First-principles data

ωB97X-D3(BJ) run on gaseous Sr(OH)⁺, singlet, cation of: hydroxostrontium finished: Sr-O distance = 2.033 Å
PBE0-D3(BJ) run on gaseous Sr(dmamp)2, dmamp: 1-dimethylamino-2-methyl-2-propoxo finished: Sr-O distance (centre to ligand) = 2.246 Å, Sr-N distance (centre to ligand) = 2.674 Å, intrinsic atomic orbital charge on the central Sr = 1.84 e, Bader charge on the central Sr = 1.61 e
ωB97X-D3(BJ) run on gaseous Sr(OH), name: hydroxostrontium finished: Sr-O distance = 2.118 Å